First-principles data

MS0 gives Pb4SnS4Te (I4mm, no. 107) an electron effective mass of 0.21 m₀.

PET-MAD-S 1.6 (machine-learned potential) predicts that Cu4AgSn (C2/m, no. 12) (remark: doubtful: it relaxed to a cell whose proportions differ from the given one's by over 8%) has an atomic volume of 14.2 Å³/atom.